Computed values

[DFT-HSE06] tetragonal SrTiO3 (space group I4/mcm, #140), substitutional Mo on the Ti site, charge +1, spin 1/2, about C1 symmetry, nucleus: O with 1 Mo at 1.89 Å, 1 Ti at 2.10 Å and 2 Sr at 2.72 to 2.73 Å, 1.89 Å from the atom with the most spin (remark: some of the distortion may be the host's own): principal ¹⁷O hyperfine value (smallest in size) = -0.17 MHz, principal ¹⁷O hyperfine value (middle in size) = 4.15 MHz, principal ¹⁷O hyperfine value (largest in size) = 4.25 MHz, core-polarization part of the isotropic ¹⁷O hyperfine coupling = -3.00 MHz
[DFT-HSE06] beta-Ga2O3, Ge–Fe defect pair (Ge_Ga–Fe_Ga), charge 0, spin 2, on the Ga site with 4 O at a mean 1.84 Å and the Ga site with 6 O at a mean 2.00 Å, about C1 symmetry, nucleus: O with 3 Ga at 1.84 to 2.02 Å and 1 Fe at 2.19 Å, 2.19 Å from the atom with the most spin: principal ¹⁷O hyperfine value (smallest in size) = -7.71 MHz, principal ¹⁷O hyperfine value (middle in size) = -8.24 MHz, principal ¹⁷O hyperfine value (largest in size) = -13.6 MHz, core-polarization part of the isotropic ¹⁷O hyperfine coupling = 0.91 MHz
[DFT-HSE06] MgO (space group Fm-3m, #225), Sc–F defect pair (Sc_Mg–F_O), charge 0, spin 1, about Cs symmetry, nucleus: O with 6 Mg at 2.10 to 2.13 Å, 4.56 Å from the atom with the most spin, mean of 2 alike (remark: the ground state is unsure): principal ¹⁷O hyperfine value (smallest in size) = -12.2 MHz, principal ¹⁷O hyperfine value (middle in size) = -12.3 MHz, principal ¹⁷O hyperfine value (largest in size) = -14.1 MHz, core-polarization part of the isotropic ¹⁷O hyperfine coupling = 0.11 MHz
[DFT-HSE06] anatase TiO2 (space group I41/amd, #141), N–F defect pair (N_O–F_O), charge +1, spin 1/2, about Cs symmetry, nucleus: O with 3 Ti at 1.92 to 2.00 Å, 3.05 Å from the atom with the most spin, mean of 2 alike (remark: this charge is never the stable one): principal ¹⁷O hyperfine value (smallest in size) = -0.12 MHz, principal ¹⁷O hyperfine value (middle in size) = -0.43 MHz, principal ¹⁷O hyperfine value (largest in size) = -6.67 MHz, core-polarization part of the isotropic ¹⁷O hyperfine coupling = 1.68 MHz
[DFT-HSE06] m-HfO2, Li–La defect pair (Li_i–La_Hf), charge +2, spin 1, about C1 symmetry, nucleus: O with 1 O at 2.10 Å and 4 Hf at 2.17 to 2.49 Å, 4.81 Å from the atom with the most spin: principal ¹⁷O hyperfine value (smallest in size) = 2.14 MHz, principal ¹⁷O hyperfine value (middle in size) = 2.58 MHz, principal ¹⁷O hyperfine value (largest in size) = -112 MHz, core-polarization part of the isotropic ¹⁷O hyperfine coupling = 32.7 MHz
[DFT-HSE06] theta-Al2O3 (space group C2/m), interstitial H next to interstitial H, charge -1, spin 1/2, about C1 symmetry, nucleus: O with 3 Al at 1.76 to 1.86 Å, 2.34 Å from the atom with the most spin (remark: this charge is never the stable one): principal ¹⁷O hyperfine value (smallest in size) = -23.9 MHz, principal ¹⁷O hyperfine value (middle in size) = -23.9 MHz, principal ¹⁷O hyperfine value (largest in size) = -45.6 MHz, core-polarization part of the isotropic ¹⁷O hyperfine coupling = 5.35 MHz
[DFT-HSE06] cubic Y2O3 (space group Ia-3), Ge on Y's site next to Zr on Y's site, charge +1, spin 1/2, on the Y site with 6 O at a mean 2.28 Å and the Y site with 6 O at a mean 2.28 Å, about C1 symmetry, nucleus: O with 3 Y at 2.23 to 2.26 Å and 1 Ge at 2.46 Å, 2.46 Å from the atom with the most spin (remark: this charge is never the stable one): principal ¹⁷O hyperfine value (smallest in size) = -36.7 MHz, principal ¹⁷O hyperfine value (middle in size) = -36.8 MHz, principal ¹⁷O hyperfine value (largest in size) = -79.5 MHz, core-polarization part of the isotropic ¹⁷O hyperfine coupling = 11.5 MHz
[DFT-HSE06] HfSiO4 (space group I41/amd), Sb on Hf's site, charge 0, spin 1/2, about D2d symmetry, nucleus: O with 1 Si at 1.62 Å, 1 Hf at 2.11 Å and 1 Sb at 2.31 Å, 2.31 Å from the atom with the most spin, mean of 4 alike (remark: this charge is never the stable one): principal ¹⁷O hyperfine value (smallest in size) = -12.8 MHz, principal ¹⁷O hyperfine value (middle in size) = -12.8 MHz, principal ¹⁷O hyperfine value (largest in size) = -39.8 MHz, core-polarization part of the isotropic ¹⁷O hyperfine coupling = 7.03 MHz
[DFT-HSE06] α-quartz SiO2, Li–Zr defect pair (Li_i–Zr_Si), charge 0, spin 1/2, about C2 symmetry, nucleus: O with 1 Si at 1.58 Å, 1 Li at 1.82 Å and 1 Zr at 2.08 Å, 2.08 Å from the atom with the most spin, mean of 2 alike: principal ¹⁷O hyperfine value (smallest in size) = -1.01 MHz, principal ¹⁷O hyperfine value (middle in size) = -2.08 MHz, principal ¹⁷O hyperfine value (largest in size) = -14.8 MHz, core-polarization part of the isotropic ¹⁷O hyperfine coupling = 2.50 MHz
[DFT-HSE06] monoclinic ZrO2 (space group P21/c, #14), Nb–Ge defect pair (Nb_Zr–Ge_Zr), charge 0, spin 1/2, about C1 symmetry, nucleus: O with 3 Zr at 2.10 to 2.22 Å, 2.42 Å from the atom with the most spin (remark: this charge is never the stable one): principal ¹⁷O hyperfine value (smallest in size) = -30.7 MHz, principal ¹⁷O hyperfine value (middle in size) = -30.8 MHz, principal ¹⁷O hyperfine value (largest in size) = -57.7 MHz, core-polarization part of the isotropic ¹⁷O hyperfine coupling = 6.89 MHz
[DFT-HSE06] HfZrO4 (space group Pc), Co on Hf's site, polar orthorhombic phase, Hf and Zr in alternate (001) planes, charge -2, spin 3/2, about C1 symmetry, nucleus: O with 1 Hf at 2.09 Å, 2 Zr at 2.11 to 2.19 Å and 1 Co at 2.26 Å, 2.26 Å from the atom with the most spin: principal ¹⁷O hyperfine value (smallest in size) = -6.47 MHz, principal ¹⁷O hyperfine value (middle in size) = -6.66 MHz, principal ¹⁷O hyperfine value (largest in size) = -13.5 MHz, core-polarization part of the isotropic ¹⁷O hyperfine coupling = 1.21 MHz
[DFT-HSE06] rutile GeO2, substitutional Ru on the Ge site, charge 0, spin 1, about D2h symmetry, nucleus: O with 2 Ge at 1.86 to 1.90 Å and 1 Ru at 1.95 Å, 1.95 Å from the atom with the most spin, mean of 4 alike: principal ¹⁷O hyperfine value (smallest in size) = 3.37 MHz, principal ¹⁷O hyperfine value (middle in size) = 4.47 MHz, principal ¹⁷O hyperfine value (largest in size) = -17.7 MHz, core-polarization part of the isotropic ¹⁷O hyperfine coupling = 5.08 MHz
[DFT-HSE06] rutile SnO2, N–N defect pair (N_O–N_O), charge +2, spin 1, about C1 symmetry, nucleus: O with 3 Sn at 2.06 Å, 3.61 Å from the atom with the most spin: principal ¹⁷O hyperfine value (smallest in size) = -3.76 MHz, principal ¹⁷O hyperfine value (middle in size) = -4.28 MHz, principal ¹⁷O hyperfine value (largest in size) = -11.4 MHz, core-polarization part of the isotropic ¹⁷O hyperfine coupling = 2.07 MHz